Computed values

BaIr6In12 (space group R-3m) | r2SCAN | nearest neighbours (Ir–In) 2.69 Å | nearest neighbours (Ba–In) 3.64 Å
NiPt (space group I4/mmm, no. 139) | r2SCAN | nearest neighbours (Ni–Pt) 2.53 Å | nearest neighbours (Ni–Ni) 2.55 Å | nearest neighbours (Pt–Pt) 2.67 Å